DFT results

LAK on r2SCAN geometries predicts that the 24 Zn atoms in amorphous InGaZnO4 quenched at 3 K/ps (pristine, quenched model 7) (remark: such values missed their lab check; a learned potential made the glass) has a mean abs(C_Q) of Zn-67 over all sites of 21.4 MHz, a mean absolute value of C_Q (e²qQ/h) for ⁶⁷Zn in the 21 ZnO4 polyhedra of 22.2 MHz and a mean absolute value of C_Q (e²qQ/h) for ⁶⁷Zn in the 3 ZnO5 polyhedra of 15.8 MHz.